Computed values

compound  space group  case  functional  remark  me* [mₑ]
AgInI4  I-4  -  PBEsol+D3  -  0.33
ScGaCu2O4  P-3m1  1 + 1 superlattice  MS0  -  0.49
tetragonal Zr3Pt3Ge2C  I-4m2, tetragonal  -  DFT-HSE06  -  0.23
Zn6ZrO8  Fm-3m  -  DFT-r2SCAN  -  0.24
orthorhombic Cu2MgGeS2Te2  Fmm2, orthorhombic  -  DFT-HSE06  doubtful  0.18
BaB2PbO6  R-3  -  DFT-r2SCAN  -  0.85
cubic BaTeF6  Fm-3m, cubic  -  WC  -  1.34
monoclinic Li2Ga2S2TeSe  C2, monoclinic  -  DFT-PBEsol  -  0.28